Simulation summary

Rb2LiRhF6 in R-3m by r2SCAN shifted to the HSE06 gap → direct absorption edge (α = 1 μm⁻¹) 4.53 eV, theoretical offset of the absorption onset above the band gap 0.04 eV, direct absorption edge (α = 10 μm⁻¹) 7.70 eV, α_direct at λ = 589 nm 0.00 per μm, ideal solar cell efficiency for a 0.5 μm thick absorber with direct absorption only 0.0 %
SrZnGe2O6 in C2/c by r2SCAN shifted to the HSE06 gap → direct absorption edge (α = 1 μm⁻¹) 4.82 eV, theoretical offset of the absorption onset above the band gap 0.10 eV, direct absorption edge (α = 10 μm⁻¹) 5.75 eV, α_direct at λ = 589 nm 0.00 per μm, ideal solar cell efficiency for a 0.5 μm thick absorber with direct absorption only 0.0 %
SrCaAg2Br6 in R3 by r2SCAN+rVV10 shifted to the HSE06 gap → direct absorption edge (α = 1 μm⁻¹) 4.70 eV, theoretical offset of the absorption onset above the band gap 1.27 eV, direct absorption edge (α = 10 μm⁻¹) 5.06 eV, α_direct at λ = 589 nm 0.00 per μm, ideal solar cell efficiency for a 0.5 μm thick absorber with direct absorption only 0.0 %
Rb2PmTbO4 in P2/m by r2SCAN shifted to the HSE06 gap (remark: 4f levels left out) → direct absorption edge (α = 1 μm⁻¹) 5.01 eV, theoretical offset of the absorption onset above the band gap 0.14 eV, direct absorption edge (α = 10 μm⁻¹) 5.39 eV, α_direct at λ = 589 nm 0.00 per μm, ideal solar cell efficiency for a 0.5 μm thick absorber with direct absorption only 0.0 %
clinopyroxene-type lithium metavanadate by r2SCAN shifted to the HSE06 gap → direct absorption edge (α = 1 μm⁻¹) 4.78 eV, theoretical offset of the absorption onset above the band gap 0.12 eV, direct absorption edge (α = 10 μm⁻¹) 4.84 eV, α_direct at λ = 589 nm 0.00 per μm, ideal solar cell efficiency for a 0.5 μm thick absorber with direct absorption only 0.0 %
Rb3CaMg2F9 in P-3m1 by r2SCAN shifted to the HSE06 gap → direct absorption edge (α = 1 μm⁻¹) 9.56 eV, theoretical offset of the absorption onset above the band gap 0.21 eV, direct absorption edge (α = 10 μm⁻¹) 10.19 eV, α_direct at λ = 589 nm 0.00 per μm, ideal solar cell efficiency for a 0.5 μm thick absorber with direct absorption only 0.0 %
InSn3Cl7 in C2/m by r2SCAN+rVV10 shifted to the HSE06 gap → direct absorption edge (α = 1 μm⁻¹) 3.46 eV, theoretical offset of the absorption onset above the band gap 0.31 eV, direct absorption edge (α = 10 μm⁻¹) 3.53 eV, α_direct at λ = 589 nm 0.00 per μm, ideal solar cell efficiency for a 0.5 μm thick absorber with direct absorption only 1.3 %
NdBr2Cl in Cmcm by r2SCAN+rVV10 shifted to the HSE06 gap (remark: 4f levels left out) → direct absorption edge (α = 1 μm⁻¹) 4.66 eV, theoretical offset of the absorption onset above the band gap 0.53 eV, direct absorption edge (α = 10 μm⁻¹) 5.08 eV, α_direct at λ = 589 nm 0.00 per μm, ideal solar cell efficiency for a 0.5 μm thick absorber with direct absorption only 0.0 %
CoIn(BO3)2 in R-3 by r2SCAN+U shifted to the HSE06 gap → direct absorption edge (α = 1 μm⁻¹) 4.37 eV, theoretical offset of the absorption onset above the band gap 0.03 eV, direct absorption edge (α = 10 μm⁻¹) 4.59 eV, α_direct at λ = 589 nm 0.00 per μm, ideal solar cell efficiency for a 0.5 μm thick absorber with direct absorption only 0.0 %
Fr3CoF6 in P-1 by r2SCAN+U shifted to the HSE06 gap → direct absorption edge (α = 1 μm⁻¹) 4.24 eV, theoretical offset of the absorption onset above the band gap 0.06 eV, direct absorption edge (α = 10 μm⁻¹) 5.28 eV, α_direct at λ = 589 nm 0.00 per μm, ideal solar cell efficiency for a 0.5 μm thick absorber with direct absorption only 0.0 %
CsRuH2F8 in C2/m by r2SCAN shifted to the HSE06 gap → direct absorption edge (α = 1 μm⁻¹) 3.90 eV, theoretical offset of the absorption onset above the band gap 0.13 eV, direct absorption edge (α = 10 μm⁻¹) 5.57 eV, α_direct at λ = 589 nm 0.00 per μm, ideal solar cell efficiency for a 0.5 μm thick absorber with direct absorption only 0.1 %
Ca3Ti2O7 in Imm2 by r2SCAN shifted to the HSE06 gap → direct absorption edge (α = 1 μm⁻¹) 4.35 eV, theoretical offset of the absorption onset above the band gap 0.61 eV, direct absorption edge (α = 10 μm⁻¹) 4.75 eV, α_direct at λ = 589 nm 0.00 per μm, ideal solar cell efficiency for a 0.5 μm thick absorber with direct absorption only 0.0 %
Cs2UOI5 in I4mm by r2SCAN+U shifted to the HSE06 gap → direct absorption edge (α = 1 μm⁻¹) 2.84 eV, theoretical offset of the absorption onset above the band gap 0.08 eV, direct absorption edge (α = 10 μm⁻¹) 3.60 eV, α_direct at λ = 589 nm 0.00 per μm, ideal solar cell efficiency for a 0.5 μm thick absorber with direct absorption only 6.5 %
KLiMgS2 in I-4m2 by r2SCAN shifted to the HSE06 gap → direct absorption edge (α = 1 μm⁻¹) 4.45 eV, theoretical offset of the absorption onset above the band gap 0.28 eV, direct absorption edge (α = 10 μm⁻¹) 5.29 eV, α_direct at λ = 589 nm 0.00 per μm, ideal solar cell efficiency for a 0.5 μm thick absorber with direct absorption only 0.0 %
YNi2SbO6 in R3 by r2SCAN+U shifted to the HSE06 gap → direct absorption edge (α = 1 μm⁻¹) 4.68 eV, theoretical offset of the absorption onset above the band gap 0.46 eV, direct absorption edge (α = 10 μm⁻¹) 4.97 eV, α_direct at λ = 589 nm 0.00 per μm, ideal solar cell efficiency for a 0.5 μm thick absorber with direct absorption only 0.0 %
C16H10N4 in C2 by r2SCAN+rVV10 shifted to the HSE06 gap → direct absorption edge (α = 1 μm⁻¹) 3.14 eV, theoretical offset of the absorption onset above the band gap 0.01 eV, direct absorption edge (α = 10 μm⁻¹) 3.36 eV, α_direct at λ = 589 nm 0.00 per μm, ideal solar cell efficiency for a 0.5 μm thick absorber with direct absorption only 3.1 %
Tl3SrCd2F9 in P-3m1 by r2SCAN shifted to the HSE06 gap → direct absorption edge (α = 1 μm⁻¹) 5.43 eV, theoretical offset of the absorption onset above the band gap 0.06 eV, direct absorption edge (α = 10 μm⁻¹) 5.59 eV, α_direct at λ = 589 nm 0.00 per μm, ideal solar cell efficiency for a 0.5 μm thick absorber with direct absorption only 0.0 %
K5BaH7 in Cmcm by r2SCAN shifted to the HSE06 gap → direct absorption edge (α = 1 μm⁻¹) 3.96 eV, theoretical offset of the absorption onset above the band gap 0.05 eV, direct absorption edge (α = 10 μm⁻¹) 4.63 eV, α_direct at λ = 589 nm 0.00 per μm, ideal solar cell efficiency for a 0.5 μm thick absorber with direct absorption only 0.0 %
NaAgGeF6 in P-31c by r2SCAN shifted to the HSE06 gap → direct absorption edge (α = 1 μm⁻¹) 5.16 eV, theoretical offset of the absorption onset above the band gap 0.58 eV, direct absorption edge (α = 10 μm⁻¹) 7.61 eV, α_direct at λ = 589 nm 0.00 per μm, ideal solar cell efficiency for a 0.5 μm thick absorber with direct absorption only 0.0 %
YAlS3 in R-3 by r2SCAN shifted to the HSE06 gap → direct absorption edge (α = 1 μm⁻¹) 3.23 eV, theoretical offset of the absorption onset above the band gap 0.27 eV, direct absorption edge (α = 10 μm⁻¹) 3.69 eV, α_direct at λ = 589 nm 0.00 per μm, ideal solar cell efficiency for a 0.5 μm thick absorber with direct absorption only 2.4 %
Sr3BiRhO6 in R-3c by r2SCAN shifted to the HSE06 gap → direct absorption edge (α = 1 μm⁻¹) 3.12 eV, theoretical offset of the absorption onset above the band gap 0.08 eV, direct absorption edge (α = 10 μm⁻¹) 3.32 eV, α_direct at λ = 589 nm 0.00 per μm, ideal solar cell efficiency for a 0.5 μm thick absorber with direct absorption only 3.2 %
C6H15NO2 in P-1 by r2SCAN+rVV10 shifted to the HSE06 gap → direct absorption edge (α = 1 μm⁻¹) 6.98 eV, theoretical offset of the absorption onset above the band gap 0.20 eV, direct absorption edge (α = 10 μm⁻¹) 7.76 eV, α_direct at λ = 589 nm 0.00 per μm, ideal solar cell efficiency for a 0.5 μm thick absorber with direct absorption only 0.0 %
Na2(HF2)F2 in P2/m by r2SCAN shifted to the HSE06 gap → direct absorption edge (α = 1 μm⁻¹) 4.23 eV, theoretical offset of the absorption onset above the band gap 0.04 eV, direct absorption edge (α = 10 μm⁻¹) 4.93 eV, α_direct at λ = 589 nm 0.00 per μm, ideal solar cell efficiency for a 0.5 μm thick absorber with direct absorption only 0.0 %
CsRb2TlBr4 in P2/m by r2SCAN+rVV10 shifted to the HSE06 gap → direct absorption edge (α = 1 μm⁻¹) 4.77 eV, theoretical offset of the absorption onset above the band gap 0.08 eV, direct absorption edge (α = 10 μm⁻¹) 5.27 eV, α_direct at λ = 589 nm 0.00 per μm, ideal solar cell efficiency for a 0.5 μm thick absorber with direct absorption only 0.0 %
CsTlCoBr4 in P2_1/m by r2SCAN+U+rVV10 shifted to the HSE06 gap → direct absorption edge (α = 1 μm⁻¹) 3.86 eV, theoretical offset of the absorption onset above the band gap 0.21 eV, direct absorption edge (α = 10 μm⁻¹) 4.76 eV, α_direct at λ = 589 nm 0.00 per μm, ideal solar cell efficiency for a 0.5 μm thick absorber with direct absorption only 0.2 %
Na14Cd2O9 in P-3 by r2SCAN shifted to the HSE06 gap → direct absorption edge (α = 1 μm⁻¹) 2.89 eV, theoretical offset of the absorption onset above the band gap 0.01 eV, direct absorption edge (α = 10 μm⁻¹) 3.33 eV, α_direct at λ = 589 nm 0.00 per μm, ideal solar cell efficiency for a 0.5 μm thick absorber with direct absorption only 5.8 %
FrPb(CO3)F in P-6m2 by r2SCAN shifted to the HSE06 gap → direct absorption edge (α = 1 μm⁻¹) 5.34 eV, theoretical offset of the absorption onset above the band gap 0.74 eV, direct absorption edge (α = 10 μm⁻¹) 5.45 eV, α_direct at λ = 589 nm 0.00 per μm, ideal solar cell efficiency for a 0.5 μm thick absorber with direct absorption only 0.0 %
CsRb2CaF5 in Immm by r2SCAN shifted to the HSE06 gap → direct absorption edge (α = 1 μm⁻¹) 7.89 eV, theoretical offset of the absorption onset above the band gap 0.14 eV, direct absorption edge (α = 10 μm⁻¹) 9.18 eV, α_direct at λ = 589 nm 0.00 per μm, ideal solar cell efficiency for a 0.5 μm thick absorber with direct absorption only 0.0 %
KSrI2Br in Cmcm by r2SCAN+rVV10 shifted to the HSE06 gap → direct absorption edge (α = 1 μm⁻¹) 5.24 eV, theoretical offset of the absorption onset above the band gap 0.47 eV, direct absorption edge (α = 10 μm⁻¹) 5.50 eV, α_direct at λ = 589 nm 0.00 per μm, ideal solar cell efficiency for a 0.5 μm thick absorber with direct absorption only 0.0 %
BaUTiO6 in P2_1/c by r2SCAN shifted to the HSE06 gap+SOC → direct absorption edge (α = 1 μm⁻¹) 3.60 eV, theoretical offset of the absorption onset above the band gap 0.05 eV, direct absorption edge (α = 10 μm⁻¹) 4.06 eV, α_direct at λ = 589 nm 0.00 per μm, ideal solar cell efficiency for a 0.5 μm thick absorber with direct absorption only 0.8 %
C23H16O in P-1 by r2SCAN+rVV10 shifted to the HSE06 gap → direct absorption edge (α = 1 μm⁻¹) 3.27 eV, theoretical offset of the absorption onset above the band gap 0.02 eV, direct absorption edge (α = 10 μm⁻¹) 3.85 eV, α_direct at λ = 589 nm 0.00 per μm, ideal solar cell efficiency for a 0.5 μm thick absorber with direct absorption only 2.1 %
CsCo2InCl8 in R-3 by r2SCAN+U+rVV10 shifted to the HSE06 gap → direct absorption edge (α = 1 μm⁻¹) 3.87 eV, theoretical offset of the absorption onset above the band gap 0.13 eV, direct absorption edge (α = 10 μm⁻¹) 4.36 eV, α_direct at λ = 589 nm 0.00 per μm, ideal solar cell efficiency for a 0.5 μm thick absorber with direct absorption only 0.2 %